DFT results

- C4Te6 (space group P21/c): PET-OMAD-S+D3(BJ) (machine-learned potential) min. optical phonon freq. at Γ (imag. as negative) 30.80 1/cm
- RhSb3Se3S5 (space group Cm): r²SCAN-L electronic density of states near the Fermi level (within about 0.4 eV) 0.406 states/eV per atom
- Co2PdFe4 (space group I4mm), ε_biax = -1.6% in the (110) plane: DFT (r2SCAN) a-axis lattice constant 2.843 Å, c lattice constant 20.54 Å, ρ_calc 8.960 g cm⁻³, average distance from each atom to its closest neighbor 2.426 Å, shortest bond length from Fe to its first coordination sphere 2.376 Å, maximum distance from Fe to its first-shell neighbors 2.855 Å
- La4Ag2PbGa (space group R-3m), uniaxially strained by +3.6% along [11-20], zero transverse strain: DFT (r2SCAN) electronic density of states near the Fermi level (within about 0.2 eV) 0.976 states/eV per atom, strain energy 7.938 meV atom⁻¹, uniaxial stress (tension positive) 2.452 GPa
- Ni9AuBi2 (space group P4/mmm): TM magnetization M 0.11 μB per atom
- Ta7Mo (space group I4/mmm): EAM (force field) (remark: without LO-TO splitting) highest optical phonon frequency at Γ 187 1/cm
- La12PdAuIn4 (space group P-62m), -2.25% biaxial strain in the (0001) plane: PET-OMat-S (machine-learned potential) volume 32.2 A^3/atom
- Cr3B4 (space group Immm): MACE-MPA-0 (machine-learned potential) E_f -0.47 eV per atom [expt.: formation enthalpy = -281.2 kJ/mol (orthorhombic, 298 K)]